DFT results

r2SCAN gives monoclinic CaLaN4 (calcium lanthanum nitride) (C2) (in the SrLaN4 lattice) a ρ(300 K) of 32 μΩ cm.
PBEsol gives orthorhombic Ta-Mo-Pt-Ni compound TaMoPtNi (Pmmm) a ρ(300 K) of 14 μΩ cm.
r2SCAN predicts that tetragonal Ti-Cu compound Ti4Cu (I4/mmm) (remark: doubtful) has a ρ(300 K) of 131 μΩ cm.
r2SCAN gives trigonal Co-Al-Ga compound Co2AlGa2 (P-3m1) a ρ(300 K) of 18 μΩ cm.
r2SCAN gives hexagonal Ba-Zn-Al compound BaZn2Al3 (P6/mmm) a ρ(300 K) of 14 μΩ cm.
PBEsol predicts that BaNi2Si2 (C2/m) has a ρ(300 K) of 25 μΩ cm.
r2SCAN predicts that CdSc2InN (P4/mmm) has a ρ(300 K) of 32 μΩ cm.
r2SCAN gives cubic Laves phase ZrCo2 (-1.6% [001] uniaxial strain) a ρ(300 K) of 45 μΩ cm.
r2SCAN gives Ge2W (I4/mmm) a ρ(300 K) of 28 μΩ cm.
PBEsol gives tetragonal Y-Au-Cu compound Y2AuCu3 (P4mm) a ρ(300 K) of 20 μΩ cm.
PBEsol gives orthorhombic Pt-Cd compound PtCd2 (Cmcm) a ρ(300 K) of 7 μΩ cm.
r2SCAN predicts that orthorhombic V-W compound VW (Cmmm) has a ρ(300 K) of 9 μΩ cm.
r2SCAN gives cubic Nb-Ru-Au compound Nb6RuAu (Pm-3) a ρ(300 K) of 58 μΩ cm.
PBEsol predicts that TaW2Nb (C2/m) has a ρ(300 K) of 6 μΩ cm.
PBEsol gives orthorhombic HfVC (hafnium vanadium carbide) (Fmmm) a ρ(300 K) of 40 μΩ cm.
PBEsol gives tetragonal Sc-Ni-Ir compound Sc4NiIr3 (I4/mmm) a ρ(300 K) of 9 μΩ cm.
r2SCAN predicts that cubic Zn-Al compound Zn3Al (Pm-3m) has a ρ(300 K) of 4 μΩ cm.
r2SCAN predicts that tetragonal Zr-Ag-Al compound ZrAgAl2 (P4/mmm) has a ρ(300 K) of 13 μΩ cm.
r2SCAN gives cubic Ca-Pd-Rh compound Ca2PdRh (Fm-3m) (in the Ca2PdAu lattice) a ρ(300 K) of 6 μΩ cm.
r2SCAN gives monoclinic Hf-Nb compound HfNb (P21/m) (remark: doubtful) a ρ(300 K) of 100 μΩ cm.
PBEsol gives Mo3Cu2Al3 (P3m1) a ρ(300 K) of 84 μΩ cm.
PBEsol predicts that SrLaGa2 (Amm2) has a ρ(300 K) of 132 μΩ cm.
PBEsol gives trigonal Zr6CN5 (P-3m1) a ρ(300 K) of 15 μΩ cm.
r2SCAN gives monoclinic Ti2NbGeSi5 (C2) a ρ(300 K) of 14 μΩ cm.
r2SCAN gives TiVZn4 (P4/mmm) a ρ(300 K) of 16 μΩ cm.
r2SCAN predicts that tetragonal Ti-Pd-In compound TiPd6In (P4/mmm) has a ρ(300 K) of 16 μΩ cm.
PBEsol gives cubic Cd-Au-Sn compound CdAuSn (F-43m) (in the AgAuSn lattice) a ρ(300 K) of 7 μΩ cm.
PBEsol predicts that tetragonal Ag-Ta-W-Mo compound AgTaW2Mo4 (P4/mmm) has a ρ(300 K) of 25 μΩ cm.
PBEsol predicts that triclinic Cu-Al compound CuAl5 (P-1) has a ρ(300 K) of 5 μΩ cm.
PBEsol gives tetragonal Sr-Zr-Pt compound SrZr2Pt2 (I4/mmm) a ρ(300 K) of 20 μΩ cm.
PBEsol predicts that Ti3Ru2Ir (P4/mmm) has a ρ(300 K) of 37 μΩ cm.
r2SCAN gives trigonal Zr3WIn2C2 (zirconium tungsten indium carbide) (P3m1) a ρ(300 K) of 44 μΩ cm.